Calculations on Ir2NiSi [Pnma] with GGA-PBE yield a density of 14.75 g/cm³, an energy above competing phases of 9 meV/atom, a cohesive energy of 6.39 eV/atom and a states at Fermi level of 0.80 per eV per atom.
Calculations on Li1 O6 Os1 Sr3 [R-3c, #167] with r2SCAN+rVV10 yield a density of 6.22 g/cm³, an energy above competing phases of -71 meV/atom and a cohesive energy of 5.54 eV/atom.
With r2SCAN+rVV10, we obtain for Cs1 P1 Rb2 [P63/mmc, #194] a density of 3.34 g/cm³, an energy above competing phases of 31 meV/atom and a cohesive energy of 1.78 eV/atom.
With r2SCAN+rVV10, we obtain for O4 Se1 Tc1 [C2/m, #12] a density of 5.39 g/cm³, an energy above competing phases of 69 meV/atom and a cohesive energy of 4.64 eV/atom.
Experimentally, AlPO4 (berlinite, P3121) has a density of 2.64 g/cm³ (natural crystal). With r2SCAN meta-GGA, we obtain for AlPO4 (aluminum phosphate) [P31, #144] a density of 2.18 g/cm³, an energy above competing phases of 10 meV/atom and a cohesive energy of 5.91 eV/atom.
With GGA-PBE, we obtain for Mg1 Pt2 Sn1 Y1 [P3m1, #156] a density of 9.53 g/cm³, a cohesive energy of 4.84 eV/atom and a states at Fermi level of 0.47 per eV per atom.
Calculations on Hf1 S1 Se2 [P21/m, #11] with r2SCAN+rVV10 yield a density of 6.86 g/cm³, an energy above competing phases of -6 meV/atom and a cohesive energy of 5.06 eV/atom.
With r2SCAN+rVV10, we obtain for F5 Pb1 Sc1 [P4/nmm, #129] a density of 6.31 g/cm³, an energy above competing phases of 44 meV/atom and a cohesive energy of 5.21 eV/atom.
With r2SCAN+rVV10, we obtain for Ag1 Hg4 I1 O4 [Cc, #9] a density of 9.29 g/cm³ and a cohesive energy of 2.25 eV/atom.
Experimentally, NaClO4 (Cmcm) has a density of 2.52 g/cm³ (orthorhombic) and a cohesive energy of 2.818 eV per atom. With r2SCAN meta-GGA, we obtain for orthorhombic sodium perchlorate [Cmcm, #63] a density of 2.57 g/cm³ and a cohesive energy of 2.94 eV/atom.
With r2SCAN+rVV10, we obtain for Os1 P1 Ti1 [P4/nmm, #129] a density of 10.28 g/cm³, an energy above competing phases of 234 meV/atom, a cohesive energy of 6.39 eV/atom and a states at Fermi level of 0.63 per eV per atom.
With r2SCAN+rVV10, we obtain for Cd3TeO6 [P21/c] a density of 7.51 g/cm³, an energy above competing phases of -55 meV/atom and a cohesive energy of 3.73 eV/atom.
Experiment gives BaGeF6 (R-3m) a density of 4.56 g/cm³. With r2SCAN meta-GGA, we obtain for BaGeF6 [R-3m] a density of 4.86 g/cm³, an energy above competing phases of -123 meV/atom and a cohesive energy of 4.77 eV/atom.
Calculations on F4 In1 Li1 [I41/a, #88] with r2SCAN meta-GGA yield a density of 5.01 g/cm³, an energy above competing phases of -26 meV/atom and a cohesive energy of 4.20 eV/atom.
Calculations on Sb1 Se3 Si1 [R-3, #148] with rev-vdW-DF2 yield a density of 4.86 g/cm³ and an energy above competing phases of -4 meV/atom.
Calculations on Br5 Cd2 Cl1 Rb2 [P4/m, #83] with GGA-PBEsol yield a density of 4.45 g/cm³.
With r2SCAN meta-GGA, we obtain for CsNaMn4P4 [P-3m1] a density of 3.84 g/cm³, an energy above competing phases of 81 meV/atom, a cohesive energy of 3.41 eV/atom and a states at Fermi level of 0.30 per eV per atom.
With r2SCAN meta-GGA, we obtain for B11 Be1 C3 [Cm, #8] a density of 2.56 g/cm³ and a cohesive energy of 6.41 eV/atom.
Calculations on VCoAsTe [P3m1] with r2SCAN meta-GGA yield a density of 7.29 g/cm³, an energy above competing phases of 149 meV/atom, a cohesive energy of 3.92 eV/atom and a states at Fermi level of 0.57 per eV per atom.
Calculations on HfZrO2S2 [R-3m] with r2SCAN+rVV10 yield a density of 6.09 g/cm³, an energy above competing phases of 67 meV/atom and a cohesive energy of 6.87 eV/atom.
With r2SCAN meta-GGA, we obtain for B1 C1 Gd1 [Cmmm, #65] a density of 5.25 g/cm³, an energy above competing phases of 474 meV/atom, a cohesive energy of 6.00 eV/atom and a states at Fermi level of 0.32 per eV per atom.
With GGA-PBE, we obtain for MnNiAs [P63mc] a density of 7.15 g/cm³, an energy above competing phases of 47 meV/atom, a cohesive energy of 4.07 eV/atom and a states at Fermi level of 0.22 per eV per atom.
Calculations on La4ZnAl3 [Amm2] with r2SCAN meta-GGA yield a density of 4.99 g/cm³, a cohesive energy of 3.86 eV/atom and a states at Fermi level of 0.76 per eV per atom.
With r2SCAN+rVV10, we obtain for K1 Mo1 O6 V1 [P21, #4] a density of 3.87 g/cm³, an energy above competing phases of 2 meV/atom and a cohesive energy of 5.59 eV/atom.
Measurements on CaC2 (I4/mmm) find a density of 2.22 g/cm³ (tetragonal, 298 K). Calculations on CaC2 (calcium carbide) [I4/mmm, #139] with r2SCAN meta-GGA yield a density of 2.23 g/cm³, an energy above competing phases of 94 meV/atom and a cohesive energy of 5.91 eV/atom.
With r2SCAN+U, we obtain for NiWO4 (nickel tungstate) [P21/c, #14] a density of 7.77 g/cm³.
Calculations on Cr1 Ge2 Na1 O6 [C2/c, #15] with r2SCAN+U yield a density of 4.59 g/cm³ and an energy above competing phases of -6 meV/atom.
Calculations on Co1 Ge1 Hf1 [Pnma, #62] with r2SCAN meta-GGA yield a density of 11.36 g/cm³, an energy above competing phases of -75 meV/atom, a cohesive energy of 5.62 eV/atom and a states at Fermi level of 0.41 per eV per atom.
Experiment gives Al4SiC4 (P63mc) a density of 3.03 g/cm³ (hexagonal). Calculations on Al4SiC4 [P63mc] with r2SCAN meta-GGA yield a density of 3.03 g/cm³, an energy above competing phases of 149 meV/atom and a cohesive energy of 5.59 eV/atom.
Calculations on Ruddlesden–Popper Sr3Ti2O7 [I4/mmm] with r2SCAN meta-GGA yield a density of 5.05 g/cm³, an energy above competing phases of -2 meV/atom and a cohesive energy of 6.27 eV/atom.
Calculations on Ag1 In2 Na1 Se4 [I-4, #82] with r2SCAN+rVV10 yield a density of 4.88 g/cm³, an energy above competing phases of 33 meV/atom and a cohesive energy of 3.27 eV/atom.
With r2SCAN meta-GGA, we obtain for Mg3 Rh1 [C2/m, #12] a density of 4.02 g/cm³, an energy above competing phases of 18 meV/atom, a cohesive energy of 2.97 eV/atom and a states at Fermi level of 0.34 per eV per atom.